Q: What does rev-vdW-DF2 give for the decomposition of adsorbed SiH₂F₂ to adsorbed SiHF₂ and adsorbed H on silicon-terminated HfSi(210) (indexed with b < c < a) (remark: this method missed its lab check; the top lies below the separated reactants or products)?
A: The activation barrier from the adsorbed reactant is 0.28 eV and the energy of the transition state relative to the gas-phase reactant is -1.07 eV.

Q: What does harmonic transition-state theory on rev-vdW-DF2 give for the reaction N2H4* → 2 NH2* on Rh(111) precovered with 9.9 CO per nm² (1.01 nm² cell) (remark: this method missed its lab check on clean surfaces' barriers)?
A: The log10 of the forward rate constant in s⁻¹ (200 °C) is 1.0, the log10 of the forward rate constant in s⁻¹ (300 °C) is 3.3, the log10 of the forward rate constant in s⁻¹ (400 °C) is 4.9 and the log10 of the backward rate constant in s⁻¹ (300 °C, per site at unit coverages) is 1.5.

Q: What does r²SCAN+rVV10 with spin–orbit coupling give for Se-site NH₃ substitutional in a freestanding trigonal-prismatic (2H) WSe₂ monolayer (remark: such values missed their lab check)?
A: The transition level above valence band (+2/+1) is -0.25 eV, the transition level below conduction band (+2/+1) is 1.66 eV and the transition level relative to the vacuum level (+2/+1) is -5.34 eV.

Q: What does DD-r²SCAN give for a Vac_{B} center in h-BN (P6₃/mmc) (overall spin moment 2 μB when the defect charge is -1, 1 μB when it is -2) (remark: such values missed their lab check)?
A: The vertical emission energy if radiative (electron capture at charge -1) is 1.22 eV, the vertical photoionization energy (electron release from charge -2) is 3.53 eV, the vertical emission energy if radiative (hole capture at charge -2) is 3.20 eV and the vertical photoionization energy (hole release from charge -1) is 5.51 eV.

Q: What does binary-encounter-Bethe (BEB) theory on Hartree-Fock orbitals with an ωB97M-V threshold give for gaseous Mo(C6H6)(CO)2 (name: (benzene)dicarbonylmolybdenum) (remark: not checked against measurements)?
A: The electron-impact ionization rate coefficient (Maxwellian electrons, kT = 2 eV) is 2e-15 m³/s.

Q: What does DFT-PBEsol give for the band of the wag of SiH2 bonded to Cl and Ge (one mode per cell) at the reacting site after the step SiH2Cl2(g) → SiH2Cl* + Cl* (at two bonded surface atoms (bare Si and bare Ge)) on otherwise H-covered Si(110) (1.3 nm² cell) (remark: the product may have lower forms)?
A: The harmonic wavenumber is 755 cm-1.

Q: What does ωB97M-V//ωB97X-D3(BJ) give for the gas-phase abstraction Ti(CH3)Cl3 + SiH3 → Ti(CH3)Cl2 + SiH3Cl (remark: this method missed its lab check on activation energies)?
A: The activation enthalpy at 298 K (from separated reactants, doublet path) is -7.7 kJ/mol.

Q: What does DFT (r2SCAN) give for cubic BeSe (F-43m) (under [100] uniaxial tensile stress)?
A: The transverse strain (perpendicular to the load and to [010], at 15% tensile strain) is -2.9 %, the transverse strain (perpendicular to the load and to [010], at 17.5% tensile strain) is -3.2 %, the transverse strain (perpendicular to the load and to [010], at 20% tensile strain) is -3.4 %, the transverse strain (perpendicular to the load and to [010], at 22.5% tensile strain) is -3.6 %, the transverse strain (perpendicular to the load and to [010], at 25% tensile strain) is -3.7 % and the transverse strain (perpendicular to the load and to [010], at 27.5% tensile strain) is -3.8 %.

Task: estimate the r²SCAN+rVV10 result for the band of the symmetric C-H stretch of CH3 bonded to O (one mode per cell) at the reacting site before the step OMe* → O* + CH3* (earlier: OMe is adsorbed alone) on Ru(0001) (clean) (A_cell = 1.0 nm²) (remark: not checked against measurements).
Answer: infrared intensity (per cell, field normal to the surface) 22 km/mol

Q: What does PBE0-D3(BJ) on r²SCAN+rVV10 geometries give for the reaction Si-H + HBr → Si-Br + H2 of one molecule with one Si-H bond in hydrogenated amorphous silicon carbonitride (a-SiCN:H, 21 at.% H, Si₄₆N₃₂C₂₆H₂₈ cell) (r(Si–H) = 1.49 Å, one bond selected for low ETS, attacked Si CN = 1 (H) + 3 (C), leaving H CN = 1 (Si)) (remark: the same calculation in r2SCAN+rVV10 missed its lab check on reaction energies; the glass is a bond-switching model; this glass's gap and easiest reactions may be those of defects)?
A: The reaction energy (from the free gas and the empty glass, with the by-product removed to the gas, negative if favourable) is -1.06 eV.

Q: What does RPBE at r²SCAN's lattice give for a nearest-neighbor As_{Si}–Cl_{C} pair in 4H-SiC (4H polytype, charge 0, Cs symmetry, atom: the defect's Cl, with 3 Si as neighbours)?
A: The single-atom (Einstein) wavenumber (stiffest axis, with all other atoms held) is 285 cm-1.

Task: estimate the one-shot HSE06 on r²SCAN+rVV10 orbitals and geometries result for a vacuum-separated Hf₀.₅Zr₀.₅O₂ (-111) slab containing 6 cation layers and constructed from the monoclinic structure (space group P21/c) (plane-by-plane Hf–Zr alternation, no passivation, Ca_Hf ×1 and V_O ×1 per 44 Å², dopants in the outermost cation plane) (remark: not checked against measurements).
Answer: solution energy (taking up rock-salt CaO and giving off monoclinic HfO2) -0.667 eV per Ca

Q: What does r²SCAN ΔSCF on r²SCAN+rVV10 geometries give for a surface O atom (bonded to Si, and to Al of the adsorbate; 0.3 Å below the adsorbate-free surface's top heavy atom) beside the adsorbed product of the step O-AlMe2* + N2O → O-AlMe(OMe)* + N2 (earlier: AlMe3 monomer binds at O-H and loses Me as CH4) on low-cristobalite SiO₂ (101) facet terminated by single silanols at 4.9/nm² (surface coverage 0.61 nm⁻²) (remark: its lab check passed, but had no case like this; the product may have lower forms)?
A: The core-level O 1s binding energy (from the vacuum level of the adsorbate-free surface, calibrated to one measured line) is 536.79 eV, the core-level O 1s binding-energy shift (relative to the substrate's own line) is -1.18 eV, the initial-state part of the O 1s shift (relative to the substrate's own line) is -1.12 eV and the final-state (screening) part of the O 1s shift (relative to the substrate's own line) is -0.06 eV.

Task: estimate the ωB97M-V/SMD//B3LYP-D4 result for the aqueous AlCl₂(H₂O)-OAl(OH)₂(H₂O) + HF₂⁻ reaction (Al–O cleavage, Al₂O₃ cluster model) (3 additional explicit water molecules, 1 M etchant, pathway in which the metal first binds the incoming group) (remark: this method missed its lab check; the metal has fewer neighbors than in many solids, so may react far more easily than its film; the metal may hold too few waters; ωB97M-V's barriers on metals are below measured ones; forms with a further bridge, which can be much lower, were left out).
Answer: gas-phase electronic part of the Gibbs energy barrier at 25 °C -14.1 kJ/mol, continuum solvation part of the Gibbs energy barrier at 25 °C 66.8 kJ/mol, zero-point part of the Gibbs energy barrier at 25 °C -11.1 kJ/mol, thermal enthalpy part of the Gibbs energy barrier at 25 °C 1.7 kJ/mol and entropic (-TΔS) part of the Gibbs energy barrier at 25 °C -6.4 kJ/mol

Task: estimate the transition-state theory on r²SCAN+rVV10 with RPBE's prefactor result for a single Bi adatom on the Fe(100) surface (remark: this method missed its lab check on barriers).
Answer: rate per path of hopping in the easiest direction (25 °C) 2.2e-05 s⁻¹, rate per path of hopping in the easiest direction (100 °C) 0.058 s⁻¹, rate per path of hopping in the easiest direction (250 °C) 470 s⁻¹ and rate per path of hopping in the easiest direction (400 °C) 68000 s⁻¹

Task: estimate the PBEsol on r²SCAN+rVV10 geometries result for a substrate-free ZrO₂ film 6 cation layers thick, cut parallel to the (101) plane of the tetragonal P42/nmc crystal (indexed on a 3.6 × 3.6 × 5.2 Å cell, 1×2 cell, bare, 2 Al for Zr and 1 O vacancy per 91 Å² cell, dopants in the second cation layer) (remark: the same calculation in r2SCAN+rVV10 missed its lab check; includes a move of the O vacancy to the surface).
Answer: segregation energy from the film's middle (negative if favorable) -0.459 eV per Al